Relaxed structures from a DFT study of P substituting for Cu at the metastable form of the coincidence interface of Al-terminated θ-CuAl2(001) with N-terminated WC-type TaN(0001)

They can include metastable forms and reference structures, such as a clean host or a free molecule. Learned potentials proposed many of the starting structures, and made any amorphous part.

A periodic cell (Al70Cu34N60PTa45), relaxed in r2SCAN with the first 48 atoms held:
210
Lattice="6.0007 6.0007 0 -12.0015 6.0007 0 1.5466 -1.2578 23.6513" pbc="T T T"
Al -7.892 7.924 0.047
Al -6.105 5.568 0.12
Cu -2.652 1.959 0.206
Cu -4.352 3.866 0.343
Cu -5.018 10.538 0.312
Cu 1.978 3.51 0.372
Ta -8.828 6.54 19.531
Ta 0.406 1.334 19.592
Ta -2.414 2.139 19.618
Ta -5.202 2.934 19.637
Ta 2.379 3.336 19.554
Ta -8.042 3.743 19.617
Ta -0.398 4.147 19.63
Ta 4.409 5.306 19.619
Ta -6.038 5.78 19.596
Ta 1.585 6.112 19.632
Ta -4.007 7.711 19.58
Ta -6.847 8.548 19.637
Ta -4.772 10.523 19.595
Ta -3.206 4.921 19.688
Ta -1.187 6.921 19.667
N 3.502 2.132 20.94
N -4.922 4.561 20.943
N -5.625 7.399 20.919
N 1.612 0.13 20.959
N -1.195 0.928 21.035
N -3.982 1.686 20.997
N 0.813 2.938 20.982
N -1.954 3.702 20.976
N 5.672 4.163 21.024
N 2.797 4.888 21.023
N -7.68 5.395 20.961
N 0.007 5.747 20.972
N -2.795 6.582 20.977
N -3.623 9.255 21.001
N -0.79 8.56 21.191
Al 0.096 -0.261 22.008
Al -0.747 2.615 22.022
Al -6.528 4.344 21.976
Al 3.145 6.457 22.017
Al -2.45 8.074 22.05
Al -5.279 8.895 21.996
Al 3.174 0.556 22.096
Al 2.391 3.307 22.133
Cu -4.434 6.116 22.146
Al 0.831 8.003 22.429
Cu -2.296 4.646 22.769
Al 0.194 5.395 22.819
Cu -0.269 2.604 0.239
Cu 0.595 7.695 0.612
Cu 4.334 4.407 0.678
Cu -1.976 4.693 0.668
Cu -8.527 5.163 0.689
Cu -5.391 7.98 0.736
Al -10.362 6.831 1.005
Al 2.298 5.927 1.392
Al -3.277 8.932 1.638
Al -3.917 6.044 1.722
Al -1.071 0.715 1.772
Al -1.297 6.957 2.046
Al 0.143 4.3 2.115
Al -3.095 2.755 2.325
Al -5.928 3.809 2.25
Al -7.169 6.737 2.291
Al -8.884 8.76 2.391
Al -5.98 9.89 2.405
Cu 0.804 1.951 3.006
Cu -8.105 4.603 3.096
Cu -2.122 4.866 3.14
Cu 3.91 4.884 3.183
Cu 0.847 7.603 3.159
Cu -5.09 7.714 3.201
Al -9.214 6.729 4.197
Al -1.185 2.763 4.37
Al 5.924 5.798 4.387
Al -3.109 6.818 4.426
Al 2.903 6.797 4.432
Al -4.151 9.804 4.384
Al -4.219 3.794 4.479
Al 1.787 3.912 4.503
Al -6.065 5.658 4.458
Al -7.254 8.669 4.524
Al -1.18 8.668 4.476
Al -0.115 5.737 4.561
Cu 0.815 1.8 5.531
Cu -8.185 4.772 5.498
Cu -2.161 4.789 5.547
Cu -5.157 7.793 5.596
Cu 3.894 4.778 5.663
Cu 0.851 7.739 5.685
Al 2.864 2.656 6.643
Al -10.131 5.918 6.639
Al -6.041 9.949 6.649
Al -1.223 0.883 6.691
Al -3.084 2.817 6.696
Al -4.225 5.715 6.71
Al -7.223 6.778 6.668
Al -0.148 3.698 6.836
Al -6.198 3.825 6.765
Al -1.252 6.8 6.827
Al -3.15 8.798 6.793
Al 1.931 5.627 6.865
Cu -2.14 4.755 8.017
Cu -8.248 4.856 7.964
Cu -5.196 7.904 8.015
Al 0.977 7.779 8.225
Cu -4.364 4.056 8.713
Al -4.876 10.791 8.905
Al 0.259 1.5 8.98
Cu -2.325 1.994 8.953
Al 2.147 3.501 9.042
Al 4.296 5.373 8.974
Al -8.86 6.973 8.993
Al -6.15 5.739 9.079
Al -3.374 6.569 9.093
Cu -6.771 3.204 9.206
Cu -0.286 4.005 9.337
Cu -0.905 6.599 9.327
Cu -3.257 9.038 9.317
Cu 1.802 5.911 9.36
P -6.886 8.551 9.427
Al -9.197 4.916 11.182
Al 5.948 5.783 11.222
Al -2.258 8.013 11.218
Al -5.145 8.941 11.209
Al 1.965 1.736 11.258
Al -0.894 2.592 11.256
Al 3.961 3.78 11.252
Al -6.333 4.129 11.341
Al 1.172 4.542 11.319
Al -1.574 5.242 11.264
Al 3.141 6.608 11.27
Al -7.211 6.909 11.27
Al 0.483 7.29 11.258
Al -4.417 6.055 11.363
N -1.219 0.941 12.322
N -7.627 5.312 12.318
N -10.413 6.121 12.317
N -5.588 7.351 12.302
N -8.398 8.13 12.319
N -6.394 10.136 12.292
N 0.804 2.918 12.358
N -1.947 3.748 12.41
N -4.859 4.577 12.427
N 2.808 4.919 12.371
N 0.007 5.719 12.4
N -2.78 6.513 12.359
N 1.977 7.67 12.406
N -0.778 8.506 12.358
N -3.594 9.332 12.362
Ta 0.387 1.332 13.805
Ta -2.424 2.148 13.782
Ta -5.185 2.928 13.793
Ta 2.404 3.323 13.817
Ta -8.008 3.723 13.809
Ta -0.397 4.125 13.839
Ta -3.203 4.911 13.794
Ta 4.396 5.336 13.808
Ta -6.015 5.739 13.822
Ta 1.601 6.122 13.84
Ta -8.812 6.527 13.793
Ta -1.196 6.922 13.836
Ta -3.996 7.735 13.808
Ta -6.8 8.537 13.787
Ta -4.806 10.534 13.792
N 1.589 0.129 15.23
N -1.214 0.937 15.242
N 3.599 2.131 15.23
N 5.596 4.133 15.233
N -4.809 4.535 15.247
N -7.615 5.327 15.242
N -5.606 7.342 15.242
N -3.607 9.333 15.24
N -4.008 1.735 15.254
N 0.794 2.926 15.251
N -2.012 3.733 15.254
N 2.802 4.931 15.254
N -0.01 5.736 15.278
N -2.807 6.527 15.257
N -0.802 8.533 15.256
Ta 0.389 1.329 16.695
Ta -2.408 2.132 16.712
Ta -5.207 2.932 16.72
Ta 2.396 3.331 16.694
Ta -8.001 3.724 16.707
Ta -0.409 4.131 16.723
Ta -3.207 4.929 16.727
Ta 4.398 5.332 16.706
Ta -6.005 5.731 16.705
Ta 1.596 6.134 16.724
Ta -8.807 6.527 16.68
Ta -1.204 6.93 16.732
Ta -4.002 7.724 16.703
Ta -6.804 8.533 16.698
Ta -4.806 10.527 16.695
N 1.581 0.133 18.108
N -1.21 0.93 18.131
N 3.59 2.139 18.105
N 0.787 2.929 18.12
N 5.594 4.133 18.135
N 2.802 4.937 18.133
N -7.614 5.333 18.12
N -5.624 7.347 18.12
N -3.606 9.329 18.125
N -4.012 1.739 18.154
N -2.017 3.736 18.16
N -4.812 4.536 18.16
N -0.01 5.739 18.158
N -2.8 6.517 18.16
N -0.806 8.538 18.157

A periodic cell (Al70Cu34N60PTa45), relaxed in r2SCAN with the first 48 atoms held:
210
Lattice="6.0007 6.0007 0 -12.0015 6.0007 0 1.5466 -1.2578 23.6513" pbc="T T T"
Al -7.892 7.924 0.047
Al -6.105 5.568 0.12
Cu -2.652 1.959 0.206
Cu -4.352 3.866 0.343
Cu -5.018 10.538 0.312
Cu 1.978 3.51 0.372
Ta -8.828 6.54 19.531
Ta 0.406 1.334 19.592
Ta -2.414 2.139 19.618
Ta -5.202 2.934 19.637
Ta 2.379 3.336 19.554
Ta -8.042 3.743 19.617
Ta -0.398 4.147 19.63
Ta 4.409 5.306 19.619
Ta -6.038 5.78 19.596
Ta 1.585 6.112 19.632
Ta -4.007 7.711 19.58
Ta -6.847 8.548 19.637
Ta -4.772 10.523 19.595
Ta -3.206 4.921 19.688
Ta -1.187 6.921 19.667
N 3.502 2.132 20.94
N -4.922 4.561 20.943
N -5.625 7.399 20.919
N 1.612 0.13 20.959
N -1.195 0.928 21.035
N -3.982 1.686 20.997
N 0.813 2.938 20.982
N -1.954 3.702 20.976
N 5.672 4.163 21.024
N 2.797 4.888 21.023
N -7.68 5.395 20.961
N 0.007 5.747 20.972
N -2.795 6.582 20.977
N -3.623 9.255 21.001
N -0.79 8.56 21.191
Al 0.096 -0.261 22.008
Al -0.747 2.615 22.022
Al -6.528 4.344 21.976
Al 3.145 6.457 22.017
Al -2.45 8.074 22.05
Al -5.279 8.895 21.996
Al 3.174 0.556 22.096
Al 2.391 3.307 22.133
Cu -4.434 6.116 22.146
Al 0.831 8.003 22.429
Cu -2.296 4.646 22.769
Al 0.194 5.395 22.819
Cu -0.262 2.576 0.227
Cu 0.586 7.701 0.608
Cu 4.337 4.401 0.682
Cu -1.973 4.686 0.666
Cu -8.525 5.158 0.694
Cu -5.393 7.978 0.736
Al -10.371 6.822 1.013
Al 2.281 5.919 1.439
Al -3.912 6.049 1.701
Al -3.273 8.93 1.651
Al -1.089 0.715 1.796
Al -1.295 6.936 2.045
Al 0.119 4.245 2.102
Al -5.947 3.796 2.245
Al -3.118 2.735 2.327
Al -7.169 6.717 2.3
Al -8.894 8.728 2.393
Al -5.982 9.873 2.411
Cu 0.794 1.909 3.024
Cu -8.114 4.603 3.121
Cu -2.153 4.84 3.128
Cu 3.903 4.848 3.183
Cu 0.834 7.596 3.166
Cu -5.091 7.688 3.186
Al -9.243 6.711 4.24
Al -1.193 2.733 4.364
Al 1.752 3.838 4.449
Al 5.892 5.765 4.41
Al -3.105 6.797 4.415
Al 2.905 6.777 4.386
Al -4.173 9.79 4.391
Al -4.247 3.755 4.499
Al -6.091 5.638 4.494
Al -0.151 5.696 4.499
Al -7.268 8.652 4.532
Al -1.185 8.652 4.487
Cu -2.182 4.75 5.538
Cu -8.214 4.782 5.524
Cu 0.806 1.748 5.565
Cu -5.158 7.769 5.564
Cu 3.838 4.771 5.665
Cu 0.846 7.682 5.708
Al -1.224 0.829 6.723
Al 2.834 2.66 6.696
Al -3.088 2.77 6.708
Al 1.73 5.501 6.653
Al -4.231 5.679 6.683
Al -10.219 5.82 6.701
Al -3.158 8.751 6.729
Al -0.201 3.619 6.842
Al -6.226 3.812 6.77
Al -1.246 6.719 6.814
Al -7.202 6.813 6.778
Al -6.224 9.793 6.801
Cu -2.127 4.709 8.035
Cu -8.27 4.756 7.977
Cu -5.145 7.821 7.998
Al 0.931 7.712 8.206
Cu -4.372 3.993 8.67
Cu -2.057 2.117 8.913
Al 0.404 1.441 8.974
Al 4.421 5.375 9.027
Al -8.867 6.84 9.025
Al -4.87 10.549 8.954
Al 2.292 3.449 9.116
Al -6.167 5.73 9.101
Al -3.46 6.424 9.112
Cu -6.698 3.191 9.249
Cu -7.075 8.803 9.169
Cu -3.18 8.849 9.242
Cu -0.214 4.021 9.338
Cu -1.036 6.665 9.326
P 1.91 5.919 9.382
Al -0.877 2.592 11.241
Al -9.204 4.91 11.186
Al 5.971 5.784 11.231
Al -7.218 6.968 11.219
Al -5.199 8.942 11.171
Al 1.963 1.743 11.271
Al 4.001 3.745 11.257
Al 1.173 4.483 11.334
Al -1.568 5.248 11.253
Al 3.216 6.628 11.286
Al 0.419 7.37 11.276
Al -2.304 8.038 11.257
Al -6.348 4.157 11.357
Al -4.429 6.06 11.388
N -1.194 0.953 12.348
N 3.595 2.132 12.335
N 2.81 4.934 12.324
N -7.632 5.329 12.315
N -10.408 6.126 12.328
N -5.6 7.363 12.299
N -3.598 9.327 12.335
N -6.393 10.146 12.321
N 0.802 2.907 12.386
N -1.939 3.754 12.399
N -4.864 4.58 12.434
N 0.025 5.73 12.361
N -2.784 6.517 12.367
N 1.981 7.667 12.356
N -0.794 8.519 12.377
Ta 0.391 1.335 13.819
Ta -2.421 2.157 13.776
Ta -5.185 2.934 13.791
Ta 2.405 3.331 13.817
Ta -8.011 3.729 13.812
Ta -0.395 4.133 13.834
Ta -3.202 4.916 13.794
Ta 4.397 5.342 13.808
Ta -6.02 5.746 13.822
Ta 1.604 6.13 13.821
Ta -8.811 6.531 13.795
Ta -1.195 6.926 13.837
Ta -4 7.739 13.808
Ta -6.8 8.542 13.796
Ta -4.806 10.535 13.795
N 1.59 0.131 15.235
N -1.214 0.941 15.244
N -4.007 1.739 15.244
N 3.597 2.136 15.232
N -2.01 3.738 15.249
N 5.595 4.138 15.236
N -4.809 4.538 15.245
N 2.801 4.939 15.249
N -7.616 5.33 15.243
N -5.606 7.345 15.243
N -3.607 9.335 15.241
N 0.795 2.932 15.254
N -0.006 5.742 15.271
N -2.807 6.53 15.255
N -0.802 8.536 15.255
Ta 0.389 1.331 16.699
Ta -2.408 2.135 16.71
Ta -5.206 2.934 16.719
Ta 2.395 3.336 16.695
Ta -8.001 3.726 16.708
Ta -0.408 4.135 16.722
Ta -3.206 4.931 16.727
Ta 4.398 5.336 16.706
Ta -6.005 5.733 16.706
Ta 1.596 6.137 16.719
Ta -8.807 6.53 16.681
Ta -1.203 6.933 16.732
Ta -4.002 7.726 16.704
Ta -6.804 8.536 16.7
Ta -4.806 10.529 16.696
N 1.581 0.134 18.109
N -1.211 0.932 18.132
N 3.589 2.141 18.105
N 0.786 2.931 18.12
N 5.594 4.135 18.135
N 2.801 4.939 18.132
N -7.615 5.334 18.119
N -5.624 7.348 18.12
N -3.606 9.331 18.125
N -4.012 1.74 18.152
N -2.016 3.737 18.159
N -4.811 4.537 18.159
N -0.009 5.741 18.157
N -2.799 6.518 18.16
N -0.806 8.539 18.156

A periodic cell (Al70Cu34N60PTa45), relaxed in r2SCAN with the first 48 atoms held:
210
Lattice="6.0007 6.0007 0 -12.0015 6.0007 0 1.5466 -1.2578 23.6513" pbc="T T T"
Al -7.892 7.924 0.047
Al -6.105 5.568 0.12
Cu -2.652 1.959 0.206
Cu -4.352 3.866 0.343
Cu -5.018 10.538 0.312
Cu 1.978 3.51 0.372
Ta -8.828 6.54 19.531
Ta 0.406 1.334 19.592
Ta -2.414 2.139 19.618
Ta -5.202 2.934 19.637
Ta 2.379 3.336 19.554
Ta -8.042 3.743 19.617
Ta -0.398 4.147 19.63
Ta 4.409 5.306 19.619
Ta -6.038 5.78 19.596
Ta 1.585 6.112 19.632
Ta -4.007 7.711 19.58
Ta -6.847 8.548 19.637
Ta -4.772 10.523 19.595
Ta -3.206 4.921 19.688
Ta -1.187 6.921 19.667
N 3.502 2.132 20.94
N -4.922 4.561 20.943
N -5.625 7.399 20.919
N 1.612 0.13 20.959
N -1.195 0.928 21.035
N -3.982 1.686 20.997
N 0.813 2.938 20.982
N -1.954 3.702 20.976
N 5.672 4.163 21.024
N 2.797 4.888 21.023
N -7.68 5.395 20.961
N 0.007 5.747 20.972
N -2.795 6.582 20.977
N -3.623 9.255 21.001
N -0.79 8.56 21.191
Al 0.096 -0.261 22.008
Al -0.747 2.615 22.022
Al -6.528 4.344 21.976
Al 3.145 6.457 22.017
Al -2.45 8.074 22.05
Al -5.279 8.895 21.996
Al 3.174 0.556 22.096
Al 2.391 3.307 22.133
Cu -4.434 6.116 22.146
Al 0.831 8.003 22.429
Cu -2.296 4.646 22.769
Al 0.194 5.395 22.819
Cu -0.268 2.588 0.209
Cu 0.606 7.692 0.6
Cu 4.342 4.386 0.695
Cu -1.945 4.667 0.654
Cu -8.521 5.168 0.695
Cu -5.361 7.969 0.721
Al -10.361 6.831 1.002
Al 2.31 5.911 1.392
Al -3.237 8.921 1.639
Al -3.882 6.022 1.699
Al -1.048 0.693 1.763
Al -1.257 6.918 2.027
Al 0.183 4.218 2.127
Al -3.053 2.726 2.327
Al -5.88 3.805 2.254
Al -7.149 6.729 2.3
Al -8.88 8.725 2.406
Al -5.964 9.843 2.404
Cu 0.843 1.882 3.048
Cu -8.056 4.592 3.106
Cu -2.069 4.821 3.107
Cu 0.894 7.561 3.126
Cu 3.94 4.841 3.191
Cu -5.05 7.68 3.171
Al -9.186 6.682 4.264
Al -3.044 6.764 4.348
Al -4.115 9.79 4.34
Al -1.128 2.706 4.365
Al 5.965 5.742 4.392
Al 2.95 6.753 4.414
Al -1.113 8.629 4.433
Al -4.178 3.772 4.468
Al 1.814 3.834 4.543
Al -6.028 5.641 4.472
Al -0.057 5.687 4.512
Al -7.197 8.623 4.539
Cu -8.14 4.739 5.519
Cu -2.096 4.732 5.505
Cu 0.871 1.712 5.58
Cu 3.933 4.732 5.646
Cu 0.922 7.683 5.642
Cu -5.072 7.767 5.555
Al -2.99 8.64 6.562
Al -1.16 0.799 6.72
Al 2.931 2.598 6.7
Al -3.014 2.75 6.652
Al -6.089 3.792 6.717
Al -4.122 5.686 6.671
Al -10.176 5.771 6.738
Al -0.087 3.629 6.833
Al -1.147 6.696 6.788
Al -7.117 6.79 6.761
Al -6.171 9.766 6.847
Al 1.986 5.576 6.868
Cu -8.163 4.755 7.924
Cu -2.072 4.677 7.973
Cu -5.02 7.791 7.963
Al 1.026 7.738 8.185
Cu -4.313 4.01 8.638
Cu -2.291 1.998 8.942
Al 0.315 1.44 8.981
Al 4.287 5.352 8.985
Al -8.86 6.835 9.026
Al -4.895 10.553 9.043
Al 2.256 3.452 9.09
Al -6.095 5.785 9.101
Al -3.302 6.4 9.116
P -3.037 8.91 9.099
Cu -6.652 3.198 9.21
Cu -6.923 8.736 9.243
Cu -0.243 3.927 9.333
Cu -0.818 6.511 9.314
Cu 1.827 5.881 9.353
Al -9.278 4.989 11.242
Al 5.951 5.778 11.223
Al -7.212 6.964 11.23
Al 0.473 7.314 11.244
Al -2.278 8.008 11.213
Al -5.273 8.992 11.243
Al 1.948 1.766 11.269
Al -0.901 2.589 11.264
Al 3.972 3.747 11.253
Al -6.341 4.164 11.345
Al 1.169 4.547 11.313
Al -1.572 5.25 11.271
Al 3.137 6.606 11.271
Al -4.438 6.082 11.37
N -1.223 0.945 12.326
N 3.586 2.133 12.341
N -7.642 5.335 12.307
N -5.611 7.365 12.322
N -3.602 9.32 12.256
N 1.564 0.149 12.351
N 0.793 2.926 12.37
N -1.955 3.754 12.407
N 5.578 4.162 12.353
N -4.867 4.592 12.427
N 2.804 4.918 12.367
N 0 5.728 12.399
N -2.789 6.524 12.372
N 1.968 7.677 12.397
N -0.799 8.519 12.352
Ta 0.376 1.34 13.816
Ta -2.434 2.156 13.781
Ta -5.196 2.936 13.786
Ta 2.392 3.331 13.824
Ta -8.019 3.731 13.793
Ta -0.407 4.134 13.84
Ta -3.213 4.919 13.793
Ta 4.383 5.344 13.816
Ta -6.029 5.75 13.823
Ta 1.591 6.13 13.836
Ta -8.821 6.535 13.802
Ta -1.206 6.932 13.835
Ta -4.007 7.742 13.8
Ta -6.813 8.544 13.808
Ta -4.819 10.542 13.802
N 1.581 0.135 15.237
N -1.224 0.944 15.248
N -4.018 1.742 15.25
N 3.589 2.137 15.239
N 5.587 4.141 15.243
N -4.817 4.54 15.245
N -7.623 5.331 15.239
N -5.612 7.347 15.244
N -3.613 9.337 15.233
N 0.785 2.933 15.257
N -2.021 3.74 15.254
N 2.792 4.938 15.258
N -0.018 5.744 15.277
N -2.815 6.533 15.255
N -0.811 8.541 15.251
Ta 0.383 1.334 16.699
Ta -2.414 2.137 16.712
Ta -5.212 2.936 16.718
Ta 2.389 3.336 16.698
Ta -8.006 3.727 16.703
Ta -0.415 4.137 16.724
Ta -3.213 4.933 16.727
Ta 4.392 5.338 16.71
Ta -6.01 5.734 16.705
Ta 1.589 6.139 16.723
Ta -8.812 6.531 16.683
Ta -1.209 6.936 16.731
Ta -4.007 7.728 16.701
Ta -6.809 8.537 16.704
Ta -4.81 10.531 16.697
N 1.577 0.135 18.11
N -1.214 0.933 18.134
N 3.586 2.141 18.107
N 0.783 2.932 18.122
N 5.591 4.136 18.137
N 2.798 4.94 18.134
N -7.617 5.334 18.119
N -5.626 7.348 18.12
N -3.607 9.331 18.124
N -4.015 1.742 18.154
N -2.02 3.739 18.161
N -4.815 4.538 18.16
N -0.013 5.742 18.158
N -2.803 6.519 18.16
N -0.81 8.541 18.156

A slab (Al70Cu34N60PTa45), relaxed in r2SCAN with the first 48 atoms held:
210
Lattice="6.0007 6.0007 0 -12.0015 6.0007 0 0 0 35.68" pbc="T T F"
Ta 0.406 1.334 13.439
Ta 2.379 3.336 13.401
Ta -6.038 5.78 13.444
Ta -8.828 6.54 13.379
Ta -4.007 7.711 13.428
Ta -4.772 10.523 13.443
Ta -2.414 2.139 13.466
Ta -5.202 2.934 13.484
Ta -0.398 4.147 13.478
Ta -3.206 4.921 13.535
Ta 4.409 5.306 13.467
Ta 1.585 6.112 13.48
Ta -1.187 6.921 13.515
Ta -6.847 8.548 13.485
Ta -2.041 9.744 13.464
N 0.813 2.938 14.83
N -1.954 3.702 14.824
N -4.922 4.561 14.791
N -7.68 5.395 14.809
N 0.007 5.747 14.82
N -10.389 6.131 14.807
N -2.795 6.582 14.825
N -5.625 7.399 14.766
N 2.019 7.687 14.844
N -8.499 8.133 14.788
N -3.623 9.255 14.849
N -1.195 0.928 14.883
N 2.797 4.888 14.87
N -6.329 10.164 14.871
N -0.79 8.56 15.039
Al -6.528 4.344 15.823
Al -5.279 8.895 15.844
Al -0.747 2.615 15.869
Al 3.145 6.457 15.865
Al -8.827 6.557 15.943
Al -2.45 8.074 15.897
Al -5.905 11.74 15.856
Al 2.391 3.307 15.981
Cu -4.434 6.116 15.994
Al 0.831 8.003 16.276
Cu -2.296 4.646 16.617
Al 0.194 5.395 16.667
Al -6.345 6.666 17.546
Al -4.558 4.31 17.619
Cu -1.106 0.701 17.705
Cu -2.805 2.608 17.842
Cu -3.472 9.281 17.811
Cu -8.476 8.254 17.87
N -1.285 1.008 6.515
N 0.716 3.008 6.51
N -2.081 3.806 6.535
N -4.876 4.602 6.535
N 2.718 5.01 6.513
N -7.678 5.402 6.508
N -0.08 5.806 6.534
N -10.485 6.207 6.499
N -2.877 6.602 6.536
N -5.68 7.405 6.512
N 1.92 7.806 6.534
N -8.482 8.209 6.498
N -0.877 8.601 6.533
N -3.679 9.405 6.512
N -6.485 10.209 6.506
Ta 0.368 1.355 7.565
Ta -2.43 2.154 7.592
Ta -5.227 2.951 7.6
Ta 2.369 3.357 7.561
Ta -0.429 4.154 7.59
Ta -3.226 4.952 7.605
Ta 4.369 5.357 7.573
Ta -6.029 5.753 7.578
Ta 1.571 6.155 7.591
Ta -8.831 6.555 7.553
Ta -1.226 6.951 7.603
Ta -4.029 7.754 7.579
Ta -6.83 8.556 7.566
Ta -2.028 9.753 7.578
Ta -4.831 10.555 7.564
N -1.212 0.933 9.141
N 0.786 2.935 9.135
N 2.791 4.938 9.14
N -7.603 5.324 9.136
N -10.412 6.129 9.124
N -5.606 7.33 9.14
N -8.407 8.135 9.124
N -3.603 9.326 9.14
N -6.409 10.132 9.134
N -2.01 3.733 9.162
N -4.803 4.528 9.163
N -0.008 5.734 9.161
N -2.801 6.525 9.165
N 1.991 7.733 9.161
N -0.803 8.526 9.162
Ta 0.388 1.331 10.541
Ta 2.391 3.334 10.535
Ta -8.81 6.53 10.525
Ta -6.809 8.534 10.547
Ta -4.809 10.529 10.542
Ta -2.409 2.132 10.571
Ta -5.207 2.931 10.581
Ta -0.41 4.133 10.568
Ta -3.208 4.929 10.588
Ta 4.394 5.333 10.554
Ta -6.007 5.731 10.555
Ta 1.593 6.134 10.569
Ta -1.205 6.93 10.585
Ta -4.006 7.725 10.554
Ta -2.004 9.727 10.557
N -1.211 0.93 11.994
N 0.785 2.931 11.978
N -2.016 3.737 12.026
N -4.814 4.537 12.027
N 2.799 4.939 11.992
N -7.615 5.332 11.98
N -0.01 5.74 12.019
N -10.423 6.135 11.968
N -2.799 6.518 12.026
N -5.625 7.348 11.982
N 1.987 7.738 12.019
N -8.415 8.142 11.964
N -0.809 8.538 12.023
N -3.607 9.33 11.986
N -6.409 10.135 11.997
Cu 1.282 1.347 17.723
Cu 2.106 6.45 18.098
Cu -0.425 3.427 18.176
Cu -6.974 3.887 18.212
Cu -3.808 6.719 18.217
Cu -6.115 9.144 18.177
Al -8.822 5.572 18.496
Al 3.818 4.667 18.866
Al -2.378 4.765 19.229
Al -1.731 7.679 19.236
Al -5.531 11.476 19.286
Al 1.676 2.986 19.647
Al 0.244 5.673 19.553
Al -4.428 2.543 19.743
Al -1.575 1.491 19.828
Al -5.62 5.453 19.81
Al -7.359 7.458 19.9
Al -4.436 8.587 19.898
Cu -9.637 6.638 20.55
Cu -6.556 9.608 20.622
Cu -6.57 3.367 20.685
Cu -0.6 3.587 20.651
Cu 2.369 6.331 20.66
Cu -3.545 6.417 20.691
Al -7.674 5.456 21.823
Al 0.379 1.479 21.869
Al -1.545 5.547 21.915
Al 4.419 5.52 21.877
Al -2.627 8.515 21.908
Al -4.513 10.52 21.873
Al -2.723 2.478 21.996
Al -4.563 4.36 22.02
Al 1.404 4.454 22.04
Al -5.684 7.348 21.992
Al 0.381 7.397 22.007
Al -8.702 8.576 21.995
Cu -6.595 9.495 23.036
Cu -6.649 3.495 23.128
Cu -0.634 3.505 23.07
Cu -3.607 6.452 23.096
Cu -9.611 6.501 23.174
Cu 2.365 6.396 23.267
Al -4.631 8.551 24.143
Al -5.736 11.559 24.096
Al -1.598 1.498 24.152
Al -2.716 4.355 24.177
Al -1.58 7.411 24.166
Al 1.391 2.512 24.278
Al 3.459 4.296 24.288
Al -8.678 4.498 24.254
Al -5.676 5.535 24.318
Al -7.566 7.507 24.28
Al -4.717 2.423 24.407
Al 0.342 5.421 24.454
Cu -0.541 3.369 25.546
Cu -3.589 6.454 25.549
Cu -6.777 3.472 25.601
Al 2.578 6.256 25.911
Al -9.894 6.451 25.983
Cu -2.867 2.684 26.093
Cu -0.458 0.878 26.194
Cu -5.745 7.597 26.234
Al -3.297 8.901 26.35
Al -5.699 10.241 26.473
Al -4.726 4.445 26.65
Cu -1.422 7.253 26.62
Al -8.099 8.704 26.618
Al -7.367 5.701 26.74
Al -2.004 4.906 26.814
Cu 0.438 5.278 26.974
Cu 0.913 7.942 27.064
Cu 4.156 5.089 27.495
Al -0.583 2.826 27.978
Al -3.606 6.699 28.113
Al -1.222 9.26 28.14
Al 0.296 0.316 28.477
Al -3.738 10.408 28.521
Al -3.243 3.167 28.6
Al 2.204 6.355 28.573
Al -9.036 6.996 28.589
Al -6.246 7.312 28.741
Al -0.772 6.471 28.897
Al 2.869 3.616 29.008
Al -6.41 9.894 29.242
P 0.632 4.48 29.312
Al -5.392 4.877 29.282
Al 0.649 8.367 29.97
